Simulation summary

Task: estimate the LC-ωPBE-D3(BJ)/SMD//B3LYP-D4 result for the aqueous reaction HF + GeH2F(GeH3) → GeHF2(GeH3) + H2 (undissociated molecules at 1 mol/L in pure water, no explicit solvent) (remark: checked against only a few measurements; the continuum hydrates HF too weakly).
Answer: change in Gibbs energy on reaction at 25 °C -38.7 kJ mol⁻¹

Task: estimate the r²SCAN+rVV10 result for GaN (wurtzite), Gd content 8.33% of cation sites ((0001) film, biaxial strain ε = +1%, one quasi-random cation arrangement in a Ga₄₄Gd₄N₄₈ cell) (remark: not checked against measurements).
Answer: thickness-mode electromechanical coupling coefficient kt² 4.1 %

Task: estimate the HSE06 on r²SCAN geometries result for In₂O₃ (space group Ia-3) with 6.25% of the In atoms replaced by Nb (1.9×10²¹ cm⁻³) (neutral dopant in a periodic supercell, site coordinated by 6 O, undoped r2SCAN lattice parameters, site symmetry 2, without SOC) (remark: not checked against measurements; another form is close in energy, and other methods may prefer it).
Answer: doped-to-undoped band velocity ratio at the Fermi surface, corrected for supercell band folding 0.94, unfolded spectral weight at the Fermi wave vector kF 89 %, proportion of the band's wavefunction weight on Nb sites at E = EF 4.6 % and projection of the pristine host band onto the atom the dopant replaces, at the Fermi surface 3.2 %

Q: What does binary-encounter-Bethe (BEB) theory on Hartree-Fock orbitals with an ωB97M-V threshold give for gaseous Si(NH2)(OMe)3 (name: aminotrimethoxysilane) (remark: not checked against measurements)?
A: The ⟨σ_ion v⟩ for Maxwellian electrons at kT_e = 2 eV is 2.2e-16 m³/s, the ⟨σ_ion v⟩ for Maxwellian electrons at kT_e = 3 eV is 2.1e-15 m³/s, the ⟨σ_ion v⟩ for Maxwellian electrons at kT_e = 5 eV is 1.6e-14 m³/s and the ⟨σ_ion v⟩ for Maxwellian electrons at kT_e = 10 eV is 9.9e-14 m³/s.

Task: estimate the scalar-relativistic r²SCAN result for the isolated neutral Pd–Sn diatomic system (most stable electronic state found).
Answer: excitation energy from the lowest to the next electron configuration found at 1 Å 0.57 eV, excitation energy from the lowest to the next electron configuration found at 1.1 Å 0.39 eV, excitation energy from the lowest to the next electron configuration found at 1.3 Å 0.35 eV, excitation energy from the lowest to the next electron configuration found at 1.4 Å 0.23 eV, excitation energy from the lowest to the next electron configuration found at 1.5 Å 0.20 eV and excitation energy from the lowest to the next electron configuration found at 1.6 Å 0.13 eV

Task: estimate the HISS result for F on O's site in amorphous InGaZnO4 (at an O site originally bonded to Zn at 1.91 Å, In at 2.16 Å, In at 2.16 Å, In at 2.29 Å) (remark: a learned potential made the glass; not checked against measurements; one site in one model; includes a lasting rearrangement of the glass).
Answer: (-/+) level's depth below the conduction band minimum -0.87 eV

Task: estimate the ωB97M-V//PBE0-D3(BJ) result for gaseous PbBr (remark: spin-orbit coupling is treated only roughly).
Answer: ground-state spin multiplicity 2

Task: estimate the optB88-vdW//rev-vdW-DF2 result for the surface reaction CH₃CH₂C(O)CHCHCHCH(ads) + O(ads) → CH₃CHC(O)CHCHCHCH(ads) + OH(ads) on Rh(111) (remark: not checked against measurements).
Answer: reaction energy E_rxn, non-interacting separate adsorbates -0.07 eV

Q: What does r²SCAN+rVV10 give for Sc-alloyed layered hexagonal AlN (buckling fixed at zero) with an overall Sc cation fraction of 25% and doped and undoped layers alternating along the c axis (no external stress, supercell composition Al₃₆Sc₁₂N₄₈)?
A: The effective CN of Al is 4.6, the average length of bonds to Al is 1.983 Å, the effective CN of Sc is 4.8, the average length of bonds to Sc is 2.070 Å, the effective CN of N is 4.6 and the average length of bonds to N is 2.002 Å.

Task: estimate the HSE06 result for V_In-Mg_In in bixbyite In₂O₃ (space group Ia3̄, cubic) (charge 0, spin 1, on the In site with 6 O at a mean 2.18 Å and the In site with 6 O at a mean 2.19 Å, about C1 symmetry, nucleus: In with 5 O at 2.09 to 2.16 Å, 2.97 Å from the atom with the most spin) (remark: the isotropic part lacks core polarization).
Answer: A(¹¹⁵In) principal value (smallest in magnitude) -7.59 MHz, intermediate-magnitude principal value of the ¹¹⁵In hyperfine tensor -9.61 MHz and ¹¹⁵In hyperfine A-tensor eigenvalue with the largest absolute value -9.91 MHz

Q: What does HSE06 give for a Si dangling bond (backed by three Si, a centre of the Pb family) with added H near the interface of SiO₂ on (001) silicon (model 3) (located in Si, interface 1 at a distance of 0.9 Å) (remark: one site in one model)?
A: The net spin magnetic moment in charge state 0 is 0.00 μB.

Task: estimate the r²SCAN+rVV10 result for a freestanding (1̄11)-oriented monoclinic HfO₂ (P21/c) thin film with a thickness of 5 cation layers (2 O replaced by 2 F apiece on each surface per 44 Å² cell) (remark: the same calculation in HSE06 missed its lab check; the k-mesh can miss a band edge).
Answer: ionization energy (IE) from the bulk VBM to the mean vacuum level of the two faces 8.32 eV

Task: estimate the r2SCAN result for the Pᵢ defect in wurtzite OZn (remark: the guest may have taken a host atom's site).
Answer: nearest-neighbour distance dNN of P (neighbour: O), charge +5 1.55 Å and nearest-neighbour distance dNN of P (neighbour: O), charge +4 1.54 Å

Q: What does r2SCAN give for an unsupported 0.75-nm-thick nanosheet with (100) faces, made of AlRu (space group Pm3̄m, cubic) (5-atomic-layer slab, Al termination on both surfaces, ordered F overlayer adsorbed on the upper one at a coverage of 5.6 atoms/nm², 300 K, current ∥ [011]) (remark: not checked against measurements)?
A: The ballistic-limit G/W is 6.01 G₀/nm, the G_ballistic/A is 0.624 ×10¹⁵ S/m², the ballistic G/A as a fraction of the bulk value is 0.458, the ratio of electrical conductivity to that of the bulk for a common constant relaxation time is 0.443 and the ballistic conductance relative to the clean film along the same crystal direction is 1.31.

Q: What does r²SCAN+rVV10 give for the band of the rock of NH2 bonded to Ga (mixed with the wag of NH2 bonded to Ga; 6 modes per cell) on (101̄0) surface of GaN with one NH₂ group bonded to each outermost gallium and one hydrogen atom to each outermost nitrogen (A_cell = 1.0 nm²)?
A: The lower end of the band's harmonic frequency range is 847 cm⁻¹ and the upper end of the band's harmonic frequency range is 856 cm⁻¹.

Q: What does rev-vdW-DF2//r²SCAN+rVV10 give for the reaction O-H* + Ru(tmm)(CO)3 → O-Ru(CO)3(tmm·H)* (Ru(tmm)(CO)3 = tricarbonyl(trimethylenemethane)ruthenium) at a full inhibitor layer of acetic acid (bound by AcOH + OH* → C2H3O2* + H2O; 3.8 per nm²), less one molecule per cell, on Ru(0001) surface covered by disordered RuO₂ with 3.8 OH/nm² (Ru native-oxide model) (slab cell with a surface area of 1.57 nm²) (remark: not checked against measurements; its electronic state is in doubt; one patch of a glass that a learned potential made; other bonds change too; the reference layer relaxed to a lower form)?
A: The transition-state energy relative to the separated reactants is 0.60 eV, the ΔE‡ (from the adsorbed state) is 1.21 eV, the ΔETS = ETS(with inhibitor) − ETS(without inhibitor), best site on each surface is 0.49 eV and the reaction energy from the separated reactants to the adsorbed products is 0.05 eV.

Q: What does PBE0-D3(BJ)/SMD//B3LYP-D4 with no outer waters and a literature proton hydration energy give for the reaction [VO(OH)(H₂O)₄]²⁺ ⇌ [VO₂(H₂O)₄]⁺ + H⁺ in aqueous solution (remark: the same calculation in ωB97M-V/SMD missed its lab check; the method's mean absolute error on like measurements is 4.1 log units)?
A: The pK_a at 25 °C is -9.6.

Q: What does ωB97M-V//ωB97X-D3(BJ) give for the gas-phase dissociation TaF4(SMe)⁻ → TaF3(SMe) + F⁻ (remark: not checked against measurements)?
A: The E_diss at 0 K is 4.01 eV.

Task: estimate the PBEsol + Boltzmann transport with a constant relaxation time result for Zr5NiSb3 (space group P63/mcm) (r2SCAN structure) (remark: the same calculation in r2SCAN missed its lab check on Hall coefficients for a constant mean free path; the mean Hall coefficient's sign depends on the scattering that is assumed; so anisotropic that a polycrystal's value can lie far from the mean).
Answer: initial slope dρ_H/dB of the ordinary Hall resistivity for B ∥ a at 295 K (negative if electron-like) 0.080 ×10⁻¹⁰ m³/C, ordinary weak-field Hall coefficient at 295 K with the field along the c axis (negative for electron-like carriers) -5.15 ×10⁻¹⁰ m³/C and ordinary RH at 295 K (low-field limit, directional average, negative if electron-like) -1.66 ×10⁻¹⁰ m³/C

Task: estimate the r²SCAN+rVV10 result for HCHO adsorbed on α-cristobalite SiO₂(101) with 4.9 × 10¹⁴ single silanols per cm² (adsorbed as the whole molecule, 0.61 per square nanometre) (remark: at best metastable, as a reacted form is lower in r2SCAN+rVV10).
Answer: q_ads (Bader, net) 0.02 e and E_vac(after adsorption) − E_vac(before adsorption) -0.26 eV

Q: What does ωB97M(2)//ωB97M-V give for the gas-phase reaction ZnBr2 + H2O → ZnBr(OH) + HBr (remark: not checked against measurements; the saddle lies below the separated products; the barrier from the reactants' complex may be much higher)?
A: The apparent enthalpy barrier of the single step at 298 K, relative to infinitely separated reactants is 74.1 kJ mol⁻¹.

Task: estimate the r²SCAN+rVV10 result for a rutile (001) TiO₂/HfO₂ SL (1 and 1 cation planes in turn, stress-free, space group Cmm2, the ideal rutile cell's axes a ≤ b) (remark: not checked against measurements; the cell is polar, so this may be a frozen ferroelectric's response; undoped rutile TiO2 comes out much too soft).
Answer: P_ionic from formal oxidation states 20.5 μC cm⁻²

Q: What does harmonic transition-state theory on r²SCAN+rVV10//rev-vdW-DF2 give for *MoO₂Cl₂ → *MoOCl₂ + *O on Mo(110) predosed with oxygen to 10.7 atoms nm⁻² (lateral cell area: 1.12 nm²) (remark: the same calculation in rev-vdW-DF2 missed its lab check on clean surfaces' barriers; the layer rearranges into a higher form than its reference, and a lower one may exist; an adsorbed state may be short-lived; it may split as it lands; the layer has a lower arrangement that the search missed; the barrier may be far too high, as the path may not begin at the reactant's lowest pose; may be too fast, as any rise to the separated fragments isn't counted)?
A: The log10(kf/s⁻¹) at 200 °C is 3.1, the log10(kf/s⁻¹) at 300 °C is 4.8 and the log10(kf/s⁻¹) at 400 °C is 6.0.

Task: estimate the r2SCAN result for a Zn atom (neighbours O at 1.91, 1.94, 1.97 and 2.07 Å; nearest metal Zn at 2.81 Å; 4.31 Å from the defect) at an O vacancy (charge +1; the missing O was bonded to 2 Ga and 1 Zn; nearest metals Ga at 1.7 Å, Zn at 2.9 Å, Ga at 3.0 Å, Ga at 3.1 Å and Ga at 3.3 Å) in a-In–Ga–Zn–O with cation ratio In:Ga:Zn = 1:3:2 (remark: a learned potential made the glass; this form is never the stable one in HSE06).
Answer: atomic s spin population ρs in the PAW sphere 0.003 electrons, spin-up minus spin-down p occupancy of the atom's PAW sphere 0.002 electrons and d component of the site-projected spin magnetisation (PAW sphere) 0.001 electrons